| Compound | Symmetry | System | Method | Remark | Result |
|---|---|---|---|---|---|
| sulvanite-type Cu3TaSe4 | P-43m | +2.4% uniaxial strain along [111] | PET-OMat-S (machine-learned potential) | - | energy difference ΔE with respect to the unstrained lattice 1.679 meV/atom; stress along the uniaxial loading direction (positive for tension) 0.992 GPa |
| intermetallic Li$_{2}$InHg | Fm$\bar{3}$m, No. 225 | under 2 GPa pressure | LDA | - | bulk modulus 63 GPa |
| tantalum manganese aluminum arsenide TaMn$_{6}$Al$_{3}$As$_{3}$ | P$\bar{6}$m2, No. 187 | -2.4% isotropic strain within the (0001) plane | PBEsol | - | atomic volume 12.9 Å3/atom |
| MnFe2Co | R-3m | +2% uniaxial strain along [11-20] | MACE-MPA-0 (machine-learned potential) | - | energy difference ΔE with respect to the unstrained lattice 0.481 meV/atom; stress along the uniaxial loading direction (positive for tension) 0.668 GPa |
| barium strontium niobium oxide BaSrNb$_{2}$O$_{6}$ | P4/mmm, No. 123 | - | PBE | - | lowest zone-center optical phonon frequency (negative if imaginary) 67.21 cm^-1 |
| Ge$_{2}$S$_{5}$SiSn | Cm, No. 8 | - | PBE | - | atomic volume 22.4 Å3/atom |
| Pb6S5Se | C2/m | +1.5% biaxial strain in the (001) plane | PET-OMat-S (machine-learned potential) | - | atomic volume 28.0 Å3/atom |
| CuGaOSe | R3m | at 1.5 GPa | revPBE | - | average DOS within approximately ±0.2 eV of the Fermi level 0.384 states/eV per atom; ⟨v$_{F}$⟩ 3.021 10⁵ m/s |
| strontium calcium titanium oxide SrCaTi$_{2}$O$_{6}$ | R3m, No. 160 | - | PBEsol | - | calculated lowest direct bandgap 2.204 eV |
| KHV2O6 | R3 | - | vdW-DF-C09 | - | atomic volume 12.3 Å3/atom |
| vanadium molybdenum nitride VMoN$_{2}$ | R$\bar{3}$m, No. 166 | - | SevenNet-0 (machine-learned potential) | - | lowest zone-center optical phonon frequency (negative if imaginary) -212.2 cm^-1 |
| copper zinc oxide CuZnO$_{2}$ | P3m1, No. 156 | - | PBEsol | - | atomic volume 11.5 Å3/atom |
| ruthenium vanadium oxide Ru$_{3}$VO$_{6}$ | R3, No. 146 | - | LDA | doubtful | average DOS within approximately ±0.2 eV of the Fermi level 0.644 states/eV per atom |
| barium tin titanium oxide Ba$_{2}$SnTiO$_{6}$ | P4/mmm, No. 123 | -0.5% isotropic strain within the (110) plane | PBE | - | energy difference ΔE with respect to the unstrained lattice 0.806 meV/atom; mean biaxial stress (tension positive) -1.610 GPa |
| CGe$_{2}$ | P$\bar{3}$m1, No. 164 | - | SCAN | - | calculated bandgap 0.00 eV |
| GeO$_{4}$Si | P6$_{3}$, No. 173 | - | MACE-MPA-0 (machine-learned potential) | without LO-TO splitting | highest phonon wavenumber at q = 0 (without LO–TO splitting) 1142 cm^-1 |